* Si dangling bond (backed by two O and one Si) with added F near the interface of SiO2 on Si(110), 1.4 Å into the amorphous SiO2 from interface 1: HSE06 (remark: one site in one model; the site was built around H, so may be tight; a lower structure may be missing; not checked against measurements) F binding energy for a Fermi level at the top of the Si valence band, measured from interstitial F lying 7.8 Å into the Si (positive means bound) 2.82 eV, binding energy with respect to the fluorine interstitial 7.8 Å deep in the silicon (positive when bound) for a Fermi level in the middle of the silicon band gap 3.95 eV, binding energy EB in the n-type limit (EF at the Si CBM, reference: F interstitial 7.8 Å into the Si, positive means bound) 3.95 eV
* clean Rh(111), N atom (bonded to 3 C, and to Rh of the surface) of intact adsorbed NMe3, coverage 1.01 per nm²: r²SCAN ΔSCF on r²SCAN+rVV10 geometries (remark: its lab check passed, but had no case like this) binding energy of the N 1s photoemission line (zero at the Fermi level, calibrated using one measured line) 400.11 eV
* copper (Cu) (Fm3̄m), Mg on Cu's site at the top of the slip by 1/6[11-2] on (111): PBEsol on r²SCAN geometries (remark: not checked against measurements) segregation energy at the site closest to the fault plane (negative = bound) -0.079 eV
* Li/B co-doped zinc-blende ZnO (16.7% Li and 16.7% B, as fractions of cation sites), stress-free, one quasi-random Zn32Li8B8O48 cell: LDA (remark: not checked against measurements) energy difference from the wurtzite phase, E − E_wurtzite -5.8 meV per formula unit